DFT results

compound & symmetry & case & theory & remark & result \\
\hline
LiNbO$_2$ (lithium niobium oxide) & P6$_3$/mmc, #194 & Ge dopant on a Li site (Ge$_\text{Li}$), 1 in 8 & r2SCAN+rVV10 & - & ΔE$_{sub}$ 7.3 eV \\
intermetallic NiCu$_5$Al$_4$ & Cm, #8 & - & PET-OMat-S (machine-learned potential) & - & K$_0$ 120 GPa \\
Ti$_3$NbC$_2$N$_2$ & Pm, #6 & Ta dopant on a Nb site (Ta$_\text{Nb}$) (next to 4 C and 2 N), 1 in 4 & SCAN+rVV10 & - & density of electronic states g(E) within roughly 0.4 eV on either side of the Fermi level 0.342 states/eV per atom \\
V2MnPd8 & C2/m & (001) surface, 11.7 Å film & r2SCAN+rVV10 & - & computed E$_{gap}$ 0.0 eV \\
Ga$_5$NPAs$_3$ & Cm, #8 & - & r2SCAN+D3(BJ)+SOC & doubtful: it includes the strain energy of another functional's geometry & formation energy per atom -0.4 eV atom⁻¹ \\
Ag$_2$FeSnS$_4$ (silver iron tin sulfide) & Pmn2$_1$, #31 & - & r2SCAN & not the ground state & total magnetic moment per atom 0.5 μB/atom \\
SrAuZnSi$_2$ (strontium gold zinc silicide) & I$\bar{4}$m2, #119 & - & HSE06 & - & computed E$_{gap}$ 0.0 eV \\
Fe$_3$B$_2$ (iron boride) & P4/mbm, #127 & (101)-oriented surface, 7.5 Å film & LDA & - & total magnetic moment per atom 1.0 μB/atom \\
NbNiGe (niobium nickel germanide) & Pnma, #62 & (100)-oriented surface, 12.5 Å film & PBEsol & - & E$_{vac}$ − E$_F$ 4.8 eV \\
Y$_2$ScInN$_4$ (yttrium scandium indium nitride) & Pmm2, #25 & As dopant on a N site (As$_\text{N}$) (next to 3 In, 2 Sc and 1 Y), 1 in 16 & r2SCAN & - & ΔE$_{sub}$ 2.5 eV \\
HgZnTe2 & Pmn21 & - & HSE06 & - & a-axis length 4.488 Å; b 8.985 Å; lattice parameter c 6.347 Å; crystallographic density D$_x$ 6.762 g cm⁻³; mean NN distance 2.702 Å; shortest interatomic contact 2.657 Å \\
Ta5Nb2Co6 & R-3m & (10-11) surface, 12.6 Å film & r2SCAN+rVV10 & doubtful: it includes the strain energy of another functional's geometry & surface energy σ 3.5 J/m² \\
SnNi2S3 & P-3m1 & - & rev-vdW-DF2 & doubtful & largest atomic spin magnetic moment 0.231 μ_B \\
CdHg$_2$ZnS$_4$ (cadmium mercury zinc sulfide) & P3m1, #156 & (11$\bar{2}$0)-oriented surface, 10.1 Å film & GAM & - & valence band maximum below the vacuum level 5.8 eV \\
YScSb$_2$ (yttrium scandium antimonide) & P$\bar{3}$m1, #164 & (10$\bar{1}$0)-oriented surface, 14.5 Å film & HSE06 & doubtful: it includes the strain energy of another functional's geometry & surface energy σ 0.9 J/m² \\
Na$_3$LiB$_4$C$_4$ & P$\bar{6}$m2, #187 & - & LAK & - & direction-averaged hole mass m$_h$ (harmonic mean) 0.353 m0 \\
intermetallic RuNi$_4$Al$_5$ & P4/m, #83 & - & MACE-MPA-0 (machine-learned potential) & - & lowest Γ-point phonon frequency excluding acoustic modes (imaginary reported as negative) 126.4 cm⁻¹ \\
KPbBi & P63mc & - & r2SCAN & - & a-axis length 4.687 Å; lattice parameter c 12.65 Å; crystallographic density D$_x$ 6.281 g cm⁻³; mean NN distance 3.244 Å; shortest interatomic contact 3.086 Å \\
HfZr$_2$NbTe$_8$ (hafnium zirconium niobium telluride) & P$\bar{1}$, #2 & neutral Te-on-Zr antisite defect (Te$_\text{Zr}$), 24-atom cell, from the pure elements & r2SCAN & doubtful: it includes the strain energy of another functional's geometry & formation energy E$_f$ 4.3 eV \\
intermetallic Mg$_3$La$_2$Pd$_2$ & C2/m, #12 & - & PBEsol & - & Debye temperature Θ$_D$ from the average sound velocity 241.8 K \\
BaNi2SnSb & P4/nmm & (100) surface, 4.5 Å film & PBEsol & - & density of electronic states g(E) within roughly 0.2 eV on either side of the Fermi level 0.881 states/eV per atom \\
intermetallic Rh$_4$Ni(001) surface & I4/mmm, #139 & 18.2 Å film & HSE12s & - & density of electronic states g(E) within roughly 0.2 eV on either side of the Fermi level 0.881 states/eV per atom \\
CuPdBiSe$_3$ (copper palladium bismuth selenide) & P2$_1$2$_1$2$_1$, #19 & - & PBEsol & - & formation energy per atom -0.3 eV atom⁻¹ \\
intermetallic La$_3$Cu$_3$Bi$_4$ & I$\bar{4}$3d, #220 & Sb dopant on a Bi site (Sb$_\text{Bi}$), 1 in 16 & SevenNet-0+D3(BJ) (machine-learned potential) & - & ΔE$_{sub}$ -0.4 eV \\
InGa$_4$Al$_2$As$_7$ (indium gallium aluminum arsenide) & R3m, #160 & neutral As monovacancy (V$_\text{As}$) (site 2 of 7), 42-atom cell & HSE06 & - & computed E$_{LUMO}$ − E$_{HOMO}$ 0.000 eV; M$_{tot}$ per cell 1 μ_B; largest atomic spin magnetic moment 0.072 μ_B \\
Sn$_2$PtSe$_4$S$_2$ & C2/m, #12 & - & HSE06+D3 & - & direction-averaged hole mass m$_h$ (harmonic mean) 0.633 m0; E$_{mix}$ (ref. Sn$_2$PtS$_6$ and Sn$_2$PtSe$_6$, both C2/m) 24.66 meV atom⁻¹ \\
KAg$_2$FeV$_2$O$_8$ & P$\bar{3}$, #147 & neutral vanadium-on-Ag antisite defect, 42-atom cell, from the pure elements & r2SCAN & not the ground state; doubtful & formation energy E$_f$ -2.6 eV \\
Sc9ZrIn2 & P4/mmm & Y substituting for Sc (site 1 of 4), 1 in 18 & MS-PBEl & doubtful: it includes the strain energy of another functional's geometry & ΔE$_{sub}$ 0.3 eV \\
intermetallic Ru$_5$Pt$_4$(001) surface & I4/mmm, #139 & 7.6 Å film & LDA & - & E$_{vac}$ − E$_F$ 5.4 eV \\
Mn$_4$Al$_3$GaGe$_4$ (manganese aluminum gallium germanide) & I4mm, #107 & - & HSE06 & - & density of electronic states g(E) within roughly 0.4 eV on either side of the Fermi level 0.279 states/eV per atom; DOS spin polarization near E$_F$ -13.82 %; largest atomic spin magnetic moment 3.916 μ_B \\
LiAlP$_2$S$_6$ & - & Se dopant on a P site (Se$_\text{P}$) in a sheet, 1 in 8 & optB88-vdW & - & M$_{tot}$ per cell 1 μ_B; largest atomic spin magnetic moment 0.454 μ_B \\
Fr$_3$Cu$_2$AgSb$_2$ (francium copper silver antimonide) & C2/m, #12 & - & HSE06 & - & formation energy per atom -0.3 eV atom⁻¹ \\